DFT results

gaseous ScOBr, name: bromooxoscandium by CCSD(T)//ωB97X-D3(BJ) (remark: not checked against measurements) => vertical IE 10.16 eV, adiabatic IE 9.56 eV, EA_vert 1.31 eV, adiabatic electron affinity 1.45 eV, vertical detachment energy of the anion 1.49 eV
gaseous NbCl4(NCO), name: tetrachloro(isocyanato)niobium by r2SCAN-D4//ωB97X-D3(BJ) (remark: not checked against measurements) => vertical IE 10.39 eV, adiabatic IE 9.90 eV, EA_vert 2.51 eV, adiabatic electron affinity 2.91 eV, vertical detachment energy of the anion 3.09 eV
gaseous Cu(NH3), name: amminecopper by CCSD(T)//ωB97X-D3(BJ) (remark: not checked against measurements) => vertical IE 5.82 eV, adiabatic IE 5.71 eV, EA_vert 0.47 eV
gaseous MgF, name: magnesium monofluoride by B2GP-PLYP-D3(BJ)//ωB97X-D3(BJ) (remark: not checked against measurements) => vertical IE 7.95 eV, adiabatic IE 7.90 eV, EA_vert 1.23 eV, adiabatic electron affinity 1.27 eV, vertical detachment energy of the anion 1.32 eV
gaseous SnH2(OH)2, name: dihydridodihydroxotin by PBE0-D3(BJ)//ωB97X-D3(BJ) (remark: not checked against measurements) => vertical IE 10.69 eV, adiabatic IE 9.95 eV, adiabatic electron affinity 0.25 eV, vertical detachment energy of the anion 1.68 eV
gaseous PMe3, name: trimethylphosphine by CCSD(T)//ωB97X-D3(BJ) => vertical IE 8.59 eV
gaseous GaFCl, name: chlorofluorogallium by r2SCAN-D4//ωB97X-D3(BJ) (remark: not checked against measurements) => vertical IE 9.92 eV, adiabatic IE 8.77 eV, EA_vert 2.31 eV, adiabatic electron affinity 2.87 eV, vertical detachment energy of the anion 3.38 eV
gaseous InMe2Et, name: ethyldimethylindium by CCSD(T)//ωB97X-D3(BJ) (remark: not checked against measurements) => vertical IE 8.69 eV, adiabatic IE 7.66 eV, adiabatic electron affinity 0.31 eV, vertical detachment energy of the anion 1.01 eV
gaseous CH3C≡CH, name: propyne by PBE0-D3(BJ)//ωB97X-D3(BJ) => vertical IE 10.26 eV, adiabatic IE 9.97 eV
gaseous Ga(CH2Ph)Cl2, name: (benzyl)dichlorogallium by PBE0-D3(BJ)//ωB97X-D3(BJ) => vertical IE 8.68 eV
gaseous Zn(O2CH)2, name: bis(formato)zinc by r2SCAN-D4//ωB97X-D3(BJ) (remark: not checked against measurements) => vertical IE 10.48 eV, adiabatic ionization energy (rearranged cation) 10.37 eV, EA_ad (rearranged anion structure) 0.85 eV, E(neutral) − E(anion) at the rearranged anion geometry 2.41 eV
gaseous [CuCl]2, name: copper monochloride dimer by B2GP-PLYP-D3(BJ)//ωB97X-D3(BJ) => vertical IE 9.17 eV
gaseous Mo(OMe)4, name: tetramethoxomolybdenum by B2GP-PLYP-D3(BJ)//ωB97X-D3(BJ) (remark: not checked against measurements; a ground state's spin is unsure) => vertical IE 6.31 eV, adiabatic IE 5.89 eV, adiabatic electron affinity 0.67 eV, vertical detachment energy of the anion 2.02 eV
gaseous AsOCl, name: chlorooxoarsenic by ωB97M-V//ωB97X-D3(BJ) (remark: not checked against measurements) => vertical IE 10.94 eV, adiabatic IE 10.66 eV, EA_vert 1.40 eV, adiabatic electron affinity 1.71 eV, vertical detachment energy of the anion 1.95 eV
gaseous SiCl2(SMe2), name: dichloro(dimethyl sulfide)silicon by ωB97M-V//ωB97X-D3(BJ) (remark: not checked against measurements) => vertical IE 8.35 eV, adiabatic IE 7.68 eV, adiabatic EA (anion relaxes to weakly associated fragments) 0.70 eV, vertical electron detachment energy of the weakly bound anionic fragment complex 1.58 eV
gaseous SiH2(SMe2), name: (dimethyl sulfide)dihydridosilicon by ωB97M-V//ωB97X-D3(BJ) (remark: not checked against measurements) => vertical IE 7.63 eV, adiabatic IE 7.03 eV, adiabatic EA (anion relaxes to weakly associated fragments) 0.17 eV, vertical electron detachment energy of the weakly bound anionic fragment complex 1.26 eV
gaseous WMe4, name: tetramethyltungsten by CCSD(T)//ωB97X-D3(BJ) (remark: not checked against measurements) => vertical IE 6.91 eV, adiabatic IE 6.68 eV, adiabatic electron affinity 0.31 eV, vertical detachment energy of the anion 0.86 eV
gaseous PhPO3H2, name: phenylphosphonic acid by B2GP-PLYP-D3(BJ)//ωB97X-D3(BJ) => vertical IE 9.60 eV
gaseous Ru(CO)4(N2), name: tetracarbonyl(dinitrogen)ruthenium by B2GP-PLYP-D3(BJ)//ωB97X-D3(BJ) (remark: not checked against measurements) => vertical IE 8.62 eV, adiabatic IE 7.70 eV, adiabatic EA (anion relaxes to weakly associated fragments) 1.71 eV, vertical electron detachment energy of the weakly bound anionic fragment complex 3.09 eV
gaseous SiF(OH), name: fluoro(hydroxo)silicon by r2SCAN-D4//ωB97X-D3(BJ) (remark: not checked against measurements) => vertical IE 10.20 eV, adiabatic IE 9.57 eV
gaseous IrHCl, name: chlorohydridoiridium by ωB97M-V//ωB97X-D3(BJ) (remark: not checked against measurements) => vertical IE 9.17 eV, adiabatic IE 9.06 eV, adiabatic electron affinity 2.72 eV, vertical detachment energy of the anion 3.00 eV
gaseous Sn(iPr)(NMe2)3, name: tris(dimethylamido)(isopropyl)tin by B2GP-PLYP-D3(BJ)//ωB97X-D3(BJ) (remark: not checked against measurements) => vertical IE 7.24 eV, adiabatic IE 6.90 eV, adiabatic electron affinity 0.01 eV, vertical detachment energy of the anion 1.13 eV
gaseous AlH(NH2), name: amidohydridoaluminium by ωB97M-V//ωB97X-D3(BJ) (remark: not checked against measurements) => vertical IE 7.60 eV, adiabatic IE 6.71 eV, EA_vert 0.68 eV, adiabatic electron affinity 1.02 eV, vertical detachment energy of the anion 1.27 eV
gaseous VO(OH)3, name: trihydroxooxovanadium by r2SCAN-D4//ωB97X-D3(BJ) (remark: not checked against measurements) => vertical IE 10.96 eV, adiabatic IE 10.91 eV, EA_vert 0.11 eV, adiabatic electron affinity 1.08 eV, vertical detachment energy of the anion 2.05 eV